DFT results

Cs2Al2Sb2O7 in #164 by r²SCAN → electrons per atom (filled shells, Cs 5p) 5.9, band centre from the valence band top (filled shells, Cs 5p) -6.56 eV, electrons per atom (filled shells, Al 3p) 0.7, band centre from the valence band top (filled shells, Al 3p) -3.01 eV, electrons per atom (filled shells, Sb 5s) 1.4, band centre from the valence band top (filled shells, Sb 5s) -5.56 eV
YAgS2 in #10 by r²SCAN → volume 23 Å³ per atom
Tl3Al2(PO4)3 in #62 by r²SCAN → computed least direct gap 3.93 eV, computed band gap with spin-orbit coupling 3.70 eV
Sc2GaSi in #38 by r²SCAN → electrons per atom (filled shells, Si 3p) 3.2, band centre from the Fermi level (filled shells, Si 3p) -2.77 eV
TiCoIrGa in #216 by r²SCAN → shear modulus 88.1 GPa, Young's modulus 232 GPa, Poisson ratio 0.32, density 11.3 g/cm³, hydrostatic bulk modulus 209 GPa, universal anisotropy index 0.86
beta-quartz-type ferric orthophosphate by r²SCAN+U shifted to the HSE06 gap → refractive index at long wavelengths 1.64, electronic permittivity 2.70, refractive index at 589 nm 1.69, birefringence at long wavelengths 0.014, birefringence at 589 nm 0.016, Abbe number 19 [observed: FePO4 (phase not stated): refractive index = 1.75 (at 589 nm, middle principal value)]
SbO2H5Cl6 in #15 by r²SCAN+rVV10 → distance to the next valence band 0.01 eV
Mg14AgIn in #123 by r²SCAN → interband ε2 (3 eV) 2.9, interband ε2 (5 eV) 0.68
LiICl6 in #12 by r²SCAN + spin-orbit coupling → r2SCAN gap with the coupling 2.13 eV
Cs2Ag2PdBr6 in #12 by r²SCAN+rVV10 shifted to the HSE06 gap → computed onset above band gap 0.32 eV, onset of direct absorption at 10 per μm 2.93 eV, direct absorption at 589 nm 0.00 per μm, efficiency of an ideal solar cell 0.5 μm thick by direct absorption 7.7 %
Ag6GeO4(SeO4) in #141 by r²SCAN → interband ε2 (3 eV) 2.4, interband ε2 (5 eV) 2.9
KNpF6 in Fm-3m by r²SCAN → electron density of states mass 41 m_e, effective density of conduction states at 300 K 6.6e+21 per cm³, distance to the next conduction band of its spin 0.00 eV, distance to the conduction bottom of the other spin 0.48 eV, hole density of states mass 23 m_e, effective density of valence states at 300 K 2.8e+21 per cm³